Computed values

At the PBEsol ΔSCF on r2SCAN+rVV10 geometries level, an In atom (bonded to 3 C, and to O of the surface) of intact adsorbed InEt3 on amorphous InGaZnO4 with 6.9 OH per nm² (coverage 0.86 per nm²) (remark: its lab check passed, but had no case like this; one small patch, and a learned potential made the glass; the surface is metastable, as it has a lower form) shows a XPS chemical shift of In 3d5/2 from the substrate component of -0.55 eV.